Calculated properties

We ran r²SCAN on monoclinic Au3Pd4Zr2 (C2/m) and found that its second-order elastic constant C11 is 255 GPa, its second-order elastic constant C12 is 150 GPa, its second-order elastic constant C13 is 121 GPa, its second-order elastic constant C22 is 226 GPa, its second-order elastic constant C23 is 147 GPa and its second-order elastic constant C33 is 236 GPa.